Task: estimate the DFT-HSE06 result for CsScBiH (P3m1) (remark: doubtful).
Answer: electron effective mass m* 2.11 m_e

Task: estimate the revTPSS result for Bi3GaSe3Te3 (Pm, no. 6) (remark: doubtful: the gap is so narrow that the bands may be inverted).
Answer: electron effective mass m* 0.35 m_e

Task: estimate the optB86b-vdW result for TaMg2N3 (C2/c, no. 15).
Answer: electron effective mass m* 0.60 m_e

Task: estimate the mTASK result for SnSi4O9 (C2, no. 5) (remark: doubtful).
Answer: electron effective mass m* 1.60 m_e

Q: What does rVV10 give for LuSc3C2Cl4 (Pm) (remark: doubtful: it relaxed to a cell whose proportions differ from the given one's by over 8%)?
A: The electron effective mass m* is 0.60 m_e.

Task: estimate the DFT (LDA) result for Pb2TeBr2 (R-3m).
Answer: electron effective mass m* 0.20 m_e

Q: What does DFT-r2SCAN give for Be2Si2P3As (C2, no. 5)?
A: The electron effective mass m* is 0.35 m_e.

Q: What does DFT-r2SCAN give for ordered Cs0.75Rb0.25Au (Pm-3m, no. 221)?
A: The electron effective mass m* is 0.37 m_e.

Q: What does MS1 give for ScSn2TaO6 (Amm2)?
A: The electron effective mass m* is 0.40 m_e.

Q: What does DFT-r2SCAN give for barium yttrium oxide (Fd-3m, no. 227)?
A: The electron effective mass m* is 0.47 m_e.

Q: What does BLYP give for BiTl2Ag3O6 (C2/m, no. 12)?
A: The electron effective mass m* is 1.17 m_e.

Task: estimate the DFT-r2SCAN result for Mo3WO12 (P1) (remark: doubtful).
Answer: electron effective mass m* 1.01 m_e

Q: What does vdW-DF3-opt2 give for Sn2CdPbSe4 (C2/m, no. 12) (remark: doubtful: the gap is so narrow that the bands may be inverted)?
A: The electron effective mass m* is 0.16 m_e.

Q: What does MGGAC give for HfSc2MgO6 (R3, no. 146) (remark: doubtful)?
A: The electron effective mass m* is 2.09 m_e.

Task: estimate the DFT-HSE06 result for Bi2Li4RbCs (Pmm2, no. 25).
Answer: electron effective mass m* 0.16 m_e

Task: estimate the DFT (LDA) result for AlYLu2O6 (R-3, no. 148).
Answer: electron effective mass m* 0.46 m_e

Task: estimate the DFT-PBEsol result for AuCs4Br3 (Cmmm, no. 65).
Answer: electron effective mass m* 0.61 m_e

Task: estimate the SCAN result for Ca2MgTe3 (P-3m1).
Answer: electron effective mass m* 0.40 m_e

Task: estimate the DFT-r2SCAN result for Sr4SbAs3H4 (Cm, no. 8).
Answer: electron effective mass m* 0.45 m_e

Task: estimate the DFT-r2SCAN result for NaCaYF6 (P3).
Answer: electron effective mass m* 0.61 m_e

Task: estimate the rVV10 result for Ge2Bi2S2Te3 (R3m, no. 160).
Answer: electron effective mass m* 0.22 m_e

Q: What does DFT-r2SCAN give for InSbS (P2_1/m, no. 11)?
A: The electron effective mass m* is 0.17 m_e.

Q: What does GLLB-SC give for Zn2MgSrF8 (Cmmm, no. 65)?
A: The electron effective mass m* is 0.63 m_e.

Q: What does PBEsol+D3(BJ) give for SrCdH2O2F2 (Pm)?
A: The electron effective mass m* is 0.46 m_e.

Task: estimate the DFT-PBEsol result for HgAl4As4Se (R3m).
Answer: electron effective mass m* 0.09 m_e

Q: What does HISS+SOC give for LaYCN2O2 (P3m1)?
A: The electron effective mass m* is 0.87 m_e.

Task: estimate the DFT (LDA) result for Mo2CaSrO8 (I-4, no. 82) (remark: doubtful).
Answer: electron effective mass m* 2.80 m_e

Task: estimate the DFT (LDA) result for BeCd2S2Te (I-4m2, no. 119).
Answer: electron effective mass m* 0.14 m_e

Task: estimate the DFT-PBEsol result for ZnCdBe2Se4 (R3m, no. 160).
Answer: electron effective mass m* 0.14 m_e

Task: estimate the DFT-r2SCAN result for CdNa2Cs2P2 (R-3m, no. 166).
Answer: electron effective mass m* 0.30 m_e

Q: What does MN12-L give for AlGaScN3 (I4mm, no. 107) (remark: doubtful)?
A: The electron effective mass m* is 0.34 m_e.

Task: estimate the mTASK result for GaNaSe2 (I-42d, no. 122).
Answer: electron effective mass m* 0.59 m_e